Simulation summary

Rh7Ga8 (space group Pm-3m) (compare: mixture) was studied in BEEF-vdW, where its energy of formation ΔEf at the BEEF-vdW level equals -0.601 eV/atom, its σ(ΔEf) over the BEEF-vdW ensemble equals 0.115 eV/atom, its uncertainty in the energy above the competing-phase mixture equals 12 meV/atom and its fraction of the ensemble in which it is lower in energy than the mixture of competing phases equals 1 %.

An arsenic atom occupying a selenium lattice site in SnK4Se4 (space group Pnma, no. 62) was studied in the study of a defect (r2SCAN+rVV10, against HSE06's band edges), where its defect formation enthalpy at mid-gap EF under the growth conditions most favourable to the defect equals 1.20 eV.

Within r²SCAN, SnCuNi3Tb (space group R3m, no. 160) is found to have an E_form of -0.3 eV/atom.

MgCaCs2Cl6 (space group P4/mmm, no. 123) was studied in HSE06, where its computed minimum direct energy gap equals 6.48 eV.

Within LDA, Au2Li2Na (space group P4/mbm, no. 127) is found to have an E_form of -0.4 eV/atom.

Within HSE06, TaReO6 (space group P21) is found to have a computed minimum direct energy gap of 2.53 eV.

When LiOH (P4/nmm) is measured, the density is 1.5 g/cm³ (298 K). LiOH (space group P-3m1, no. 164) was studied in r2SCAN+rVV10, where its ρ_calc equals 1.54 g/cm^3 and its energy relative to competing phases equals 42 meV/atom.

A sulfur atom occupying a chlorine lattice site in ordered Sr2NI0.5Cl0.5 (space group R-3m, no. 166) was studied in r2SCAN+rVV10, where its defect emission linewidth (FWHM) at T = 300 K equals 0.36 eV and its total Huang-Rhys (HR) factor of the defect centre equals 13.2.